DFT results

According to PBEsol on HSE06 geometries, the Cr(Ga) defect in zinc blende gallium(III) arsenide (charge 0, spin 3/2, about C3v symmetry, nucleus: As with 4 Ga at 2.45 Å, 6.25 Å from the atom with the most spin, mean of 3 alike) (remark: the isotropic part lacks core polarization; in a test radical the isotropic part was over 25% off the all-electron value) has a ⁷⁵As isotropic hfcc of 13.3 MHz and a ⁷⁵As anisotropic hyperfine constant b (A∥ = a + 2b) of 0.06 MHz.